Calculated properties

celestine (SrSO4) in Pnma, on the r2SCAN structure; diffusion Monte Carlo; binding energy per atom relative to free atoms: 5.01 eV per atom
trigonal Te; r2SCAN meta-GGA; binding energy per atom relative to free atoms: 2.27 eV per atom [measured: cohesive energy 46 kcal/mol (0 K)]
HgSO₄ in Pmn2₁, orthorhombic; r²SCAN+rVV10; binding energy per atom relative to free atoms: 3.73 eV per atom
spinel V₂FeO₄; r2SCAN meta-GGA; binding energy per atom relative to free atoms: 5.93 eV per atom
cubic Laves phase Al₂La; r²SCAN+rVV10; binding energy per atom relative to free atoms: 4.45 eV per atom
TaGa₃Sr₃Si₂O₁₄ in P321, trigonal; r2SCAN meta-GGA; binding energy per atom relative to free atoms: 6.01 eV per atom
CoP₂ in P2₁/c, monoclinic; r2SCAN meta-GGA; binding energy per atom relative to free atoms: 4.35 eV per atom
Cu3Au-type Au₃Pd, on the r2SCAN structure; RPA; binding energy per atom relative to free atoms: 3.43 eV per atom